Computed values

formula  symmetry  case  method  remark  ballistic conductance relative to the clean film along the same crystal direction
Mo  Im-3m  free-standing 0.63 nm thick (100) film, 4 atomic layers, with 10.1 H atoms/nm² adsorbed in an ordered layer on the top face, 300 K, current along [011]  RPBE on rescaled r2SCAN geometries  not checked against measurements; for the clean film: functionals differ widely on its moments  0.859
MoP  P-6m2  free-standing 0.8 nm thick (0001) film, 5 atomic layers, both faces Mo-terminated, with 5.5 N atoms/nm² adsorbed in an ordered layer on the top face, 300 K, current along [11-20]  PBEsol on rescaled r2SCAN geometries  not checked against measurements; for the clean film: functionals differ widely on its moments  0.413